DFT results

bare Cu(111) as against amorphous SiO2 with 4.1 × 10¹⁴ OH/cm², initial uptake of (diisopropylamino)silane with no inhibitor, precursor pressure at the surface 10 Pa; transition-state theory on r²SCAN+rVV10 (no better than guessing on published processes) (remark: this method missed its lab check on sticking probabilities; first steps on ideal surfaces, not a film's selectivity; one patch of a glass that a learned potential made; the reference surface relaxed to a lower form; the slab has a lower form; this approach missed its lab check on selectivity; uptake on Cu(111) may be too high); log10 of the ratio of the uptake rate on Cu(111) to that on SiO2 at 150 °C: 0.0; log10 of the ratio of the uptake rate on Cu(111) to that on SiO2 at 250 °C: 0.4; log10 of the ratio of the uptake rate on Cu(111) to that on SiO2 at 350 °C: 1.2